First-principles data

Crystal  Space group  System  Functional  Remark  Result
Pt3Co2  I4/mmm  (110) slab, 5.7 Å thick layer  MACE-MPA-0 (machine-learned potential)  -  E_surf 2.07 J m-2
TaFePb2O6  I4/m  (100) slab, 8.4 Å thick layer  DFT-r2SCAN  not the ground state  ionization potential 5.55 eV
MnLaGe  P4/nmm  neutral Mn_{La}, 24-site supercell  DFT-HSE06  -  total spin magnetic moment of the cell 34.37 μB; maximum site-projected spin moment 4.214 μB
TaTi5Sb2  P-4m2  neutral V_{Sb}, 32-site supercell  r2SCAN+SOC  -  mean density of states in a window of roughly ±0.4 eV centred on EF 1.132 states/eV per atom
Ru4Y5Ca  P4/mmm  (101) slab, 10.0 Å thick layer  rMS-RPBEl  -  work function 3.11 eV
Pd2Pt5Sc  C2/m  Au_{Pt} (next to 8 Pt and 4 Sc), 1 in every 20 substituted  PET-OMat-S (machine-learned potential)  -  ΔE_sub 0.56 eV
Nb2Ti3C4  C2/m  (001) slab, 13.1 Å thick layer  DFT-r2SCAN  -  work function 3.42 eV
A15 RhCr3  Pm-3n  -  vdW-DF3-opt1  -  mean density of states in a window of roughly ±0.4 eV centred on EF 1.447 states/eV per atom
Al4Rh3  R-3m  (10-11) slab, 10.7 Å thick layer  DFT-HSE06  -  work function 4.14 eV
Cu2GeS2Te  Imm2  -  PET-OMat-S (machine-learned potential)  -  bulk elastic modulus 64 GPa
Bi2GaIn6  C2/m  (100) slab, 9.2 Å thick layer  HISS  doubtful: it includes the strain energy of another functional's geometry  E_surf 0.32 J m-2
MnCo5  P4/mmm  (101) surface, 4.7 Å film  DFT-r2SCAN  -  magnetic moment 2.20 μB per atom
CuAuRh2Mg4  R-3m  neutral V_{Cu}, 32-site supercell  DFT-r2SCAN  -  average outward displacement of the defect's nearest neighbors -0.071 angstrom; greatest distance moved by any host atom 0.092 angstrom
Nb4O5  P42/nmc  Bi_{Nb}, 1 in every 16 substituted  r2SCAN+SOC  doubtful: it includes the strain energy of another functional's geometry  ΔE_sub 5.29 eV
Ga2Al4Zn2Fe  Amm2  -  DFT-PBEsol  -  average volume per atom 14.8 Å^3/atom
Zn2RuTi3  -  (101) thin film, slab thickness ca. 9 Å, Miller indices {310} in the underlying cubic lattice, Nb substitution at the outermost Ti positions  WC  -  work function 3.64 eV
WPtSrO6  P312  neutral F_{i}, 27-site supercell  WC  -  total spin magnetic moment of the cell 1 μB; maximum site-projected spin moment 0.333 μB
Ga4Mg7  P-6m2  neutral Mg_{i}, supercell of 33 atoms, under magnesium-rich conditions  PET-OMat-S (machine-learned potential)  -  defect formation energy 0.40 eV
AlIn7As3Sb5  P3m1  B_{Al}, 1 in every 4 substituted  MACE-MPA-0 (machine-learned potential)  -  ΔE_sub 3.07 eV
La4GeAsS2  P2/m  neutral V_{As}, 32-site supercell  DFT-r2SCAN  -  average outward displacement of the defect's nearest neighbors 0.041 angstrom; greatest distance moved by any host atom 0.041 angstrom
Ga4Cr2Sc  I4/mmm  -  HSEsol  -  mean density of states in a window of roughly ±0.2 eV centred on EF 0.302 states/eV per atom; spin polarisation of the electronic states near the Fermi level -20.16 %; maximum site-projected spin moment 3.348 μB
Rb2CdSbH  P21/m  (010) surface, 7.1 Å film  PET-OMat-S (machine-learned potential)  -  E_surf 0.24 J m-2
NiB  I41/amd  (110) slab, 6.2 Å thick layer  PBEsol+DMFT  -  maximum long-time d-shell magnetic moment in the paramagnetic phase 0.058 μB; maximum instantaneous local moment of a d shell 1.073 μB; mass enhancement m*/m 1.204
Sn2TaTi3  P-3m1  (10-10) slab, 12.1 Å thick layer  r2SCAN+SOC  -  work function 4.22 eV
Sn3S4Se2  -  As substituting for Se in a sheet, 25% As  DFT-r2SCAN  -  z_max − z_min of the atomic positions 3.399 angstrom; ⟨dNN⟩ (dopant site, 3-fold coordination) 2.720 angstrom; per-atom area change ΔA/A0 -0.871 %
ordered Cd0.625Hg0.375Te  P-4  -  PET-OMat-S (machine-learned potential)  -  modulus of rigidity (Hill average) 13.17 GPa; Hill-averaged Young's modulus 34.91 GPa; C11 43.42 GPa; C12 28.27 GPa; C13 28.16 GPa; C33 43.47 GPa
LaCu2Bi2S2O4  C2/m  B substituting for S, 1 in 8  SG4  -  mean density of states in a window of roughly ±0.4 eV centred on EF 0.223 states/eV per atom
RhIr2W  Amm2  neutral Rh_{W} (site 2 of 2), supercell size: 32 atoms, reference: pure elements  DFT-PBEsol  -  defect formation energy 1.72 eV
Pd5Pt4Ge4  P-1  neutral V_{Pt}, supercell size: 26 atoms, reference: pure elements  DFT (LDA)  doubtful: it includes the strain energy of another functional's geometry  defect formation energy 1.12 eV
ordered Sn0.125Ge0.875  Pm  P_{Ge} (site 14 of 14), P doping level: 7.14%  vdW-DF2  -  mean density of states in a window of roughly ±0.4 eV centred on EF 0.200 states/eV per atom
ScSb5Se3Te6  Cm  -  DFT (LDA)  doubtful: it includes the strain energy of another functional's geometry  enthalpy of formation -0.38 eV/atom
Mo3Ta2S5Se5  P1  Cr_{Mo} (next to 4 S and 2 Se), 1 in every 6 substituted  vdW-DF2  -  mean density of states in a window of roughly ±0.4 eV centred on EF 0.428 states/eV per atom